Nb-Mo compound NbMo$_{2}$ (I4/mmm, tetragonal), (110) slab, thickness t = 13.4 Å / HSE06 hybrid DFT / calculated band-gap energy: 0.00 eV
neptunium selenide (NpSe$_{3}$) (P2$_{1}$/m, monoclinic) / rVV10+SOC / total magnetic moment per atom: 0.69 μB/atom
Ca3Ag7Zn2 (C2/m) / DFT (PBEsol) / average DOS within approximately ±0.4 eV of the Fermi level: 0.479 states/eV per atom
GeO$_{2}$ (Pnma, orthorhombic), (100) slab, thickness t = 4.8 Å / HSE12 / calculated lowest direct band-gap energy E$_{dir}$: 5.155 eV [experiment: bulk GeO2 (rutile, P42/mnm): band gap = 4.68 eV]
Ta5Pt (C2/m) / MACE-MPA-0 (machine-learned potential) / G$_{H}$: 62.03 GPa / VRH Young's modulus: 171.1 GPa / Hill-averaged Poisson ratio: 0.380 / aggregate compressional wave velocity V$_{P}$: 4.318 km s⁻¹ / S-wave velocity of the polycrystalline material: 1.902 km s⁻¹ / elastic-constant Debye temperature T$_{D}$: 245.1 K
La2GaAl7 (P4mm) / DFT-LDA / average DOS within approximately ±0.4 eV of the Fermi level: 0.451 states/eV per atom
Mo-Cu-Al compound Mo$_{2}$CuAl$_{9}$ (P312, trigonal), neutral antisite Cu on the Mo sublattice (CuMo) (next to 12 Al), vs. pure elements, 36 atoms/cell / HSE06 hybrid DFT (remark: doubtful: it includes the strain energy of another functional's geometry) / defect formation enthalpy ΔH$_{f}$: 1.57 eV
indium manganese fluoride (InMnF$_{3}$) (Ama2, orthorhombic) / optB88-vdW (remark: not the ground state; doubtful: it includes the strain energy of another functional's geometry) / ΔH$_{f}$: -2.19 eV atom⁻¹
trirutile O$_{6}$Ta$_{2}$V, Si on the O site (Si$_{\mathrm{O}}$) (site 1 of 2), 1 out of 24 / r2SCAN+rVV10 (remark: not the ground state) / total magnetic moment per cell: 10 μ_B / maximum site-projected spin moment: 2.220 μ_B
Al$_{3}$As$_{2}$InP$_{2}$ (P3m1, trigonal), neutral As vacancy (VAs) (next to 3 Al and 1 In), 72-atom supercell / DFT (PBEsol) (remark: doubtful: the moment doesn't fit the electron count, so bands are partly filled on this k-mesh) / total magnetic moment per cell: 0.750 μ_B / maximum site-projected spin moment: 0.061 μ_B
MoRu7 (P-6m2), (11-20) surface, 6.8 Å film / r2SCAN+SOC (remark: doubtful: it includes the strain energy of another functional's geometry) / E$_{surf}$: 3.37 J m-2
Pd3Ge4 (R-3m), Zn substituting for Pd (next to 7 Ge and 1 Pd), 1 in 12 / DFT (PBEsol) / substitution energy: 1.17 eV
W4IrRh3Ni16 (P-43m) / MACE-MPA-0 (machine-learned potential) / B$_{0}$: 300 GPa
FeSeO4 (Pmn21) / DFT (PBEsol) (remark: not the ground state) / volume per atom: 11.6 Å3/atom
Co-Ag-Cu compound CoAg$_{4}$Cu$_{3}$ (P3m1, trigonal) / MACE-MPA-0 (machine-learned potential) / second-order elastic constant C$_{44}$: 27.95 GPa / Hill-averaged Poisson ratio: 0.350
AcCFN$_{2}$ (P2$_{1}$/m, monoclinic), (010) slab, thickness t = 10.3 Å / HISS (remark: doubtful: it includes the strain energy of another functional's geometry) / E$_{surf}$: 0.74 J m-2
S$_{3}$Se$_{3}$Sn$_{2}$Ta (P3m1, trigonal), Te on the Se site (TeSe) (site 1 of 3), 1 out of 12 / HSE06+D3(BJ) / average DOS within approximately ±0.4 eV of the Fermi level: 0.183 states/eV per atom
Mn-Fe compound MnFe (R$\bar{3}$m, rhombohedral) / DFT (PBEsol) (remark: doubtful: the cells may be in different spin or electronic states, so their differences needn't come from the stated change) / total magnetic moment per atom: 0.08 μB/atom
Mo$_{2}$NbSSe$_{5}$ (Cm, monoclinic) / HSE06+D3(BJ) / average DOS within approximately ±0.4 eV of the Fermi level: 0.240 states/eV per atom
Pt4SeS3 (Pm-3m) / BEEF-vdW / elastic-constant Debye temperature T$_{D}$: 217.1 K
manganese cobalt silicide (MnCo$_{2}$Si) (P4/mmm, tetragonal), Al on the Si site (AlSi), 1 out of 8 / MACE-MPA-0 (machine-learned potential) / substitution energy: 0.12 eV
strontium platinum palladium phosphide (Sr$_{2}$Pt$_{2}$Pd$_{2}$P$_{3}$) (I$\bar{4}$m2, tetragonal) / r2SCAN meta-GGA / volume per atom: 18.9 Å3/atom
Ta-Nb-Mo compound Ta$_{3}$Nb$_{3}$Mo$_{2}$ (R$\bar{3}$m, rhombohedral) / r2SCAN meta-GGA / calculated band-gap energy: 0.00 eV
Nb9Pd25Ge2 (Immm), middle pair / HSE06 hybrid DFT (remark: doubtful: it includes the strain energy of another functional's geometry) / binding energy E$_{b}$ of the defect pair (negative for attraction): 0.062 eV
scandium cobalt silicide (Sc$_{2}$Co$_{2}$Si) (Immm, orthorhombic), (100) slab, thickness t = 7.5 Å / DFT-LDA / calculated band-gap energy: 0.00 eV
gallium aluminum arsenide (Ga$_{3}$Al$_{4}$As$_{7}$) (R3, rhombohedral) / DFT (PBEsol) / calculated widest band gap in the vicinity of the Fermi level: 1.236 eV / calculated HOMO-LUMO energy gap ΔE$_{HL}$: 1.236 eV
Mg-Pt-Pd compound Mg$_{2}$Pt$_{3}$Pd$_{8}$ (P$\bar{1}$, triclinic) / r2SCAN meta-GGA / average DOS within approximately ±0.4 eV of the Fermi level: 1.017 states/eV per atom
MgFe4Sn6 (I-42m) / SevenNet-0 (machine-learned potential) / ΔH$_{f}$: -0.09 eV atom⁻¹
Mg4ScZn5 (P4/mmm) / MACE-MPA-0 (machine-learned potential) / second-order elastic constant C$_{44}$: 39.87 GPa / Hill-averaged Poisson ratio: 0.301 / aggregate compressional wave velocity V$_{P}$: 4.149 km s⁻¹ / S-wave velocity of the polycrystalline material: 2.213 km s⁻¹ / elastic-constant Debye temperature T$_{D}$: 281.2 K
manganese bismuth telluride (MnBi$_{2}$Te$_{4}$) (P$\bar{1}$, triclinic), neutral Bi vacancy (VBi) (7-fold site), vs. pure elements, 28 atoms/cell / optPBE-vdW (remark: not the ground state; doubtful: it includes the strain energy of another functional's geometry) / defect formation enthalpy ΔH$_{f}$: 1.00 eV
Hf2RuRh (Fm-3m), Fe substituting for Rh, 1 in 8 / r2SCAN meta-GGA / spin polarization around the Fermi energy: 6.54 %
MgZrTiO5 (C2/m) / DFT (PBEsol) / lowest optical phonon frequency at Γ (imaginary shown as negative): 69.52 1/cm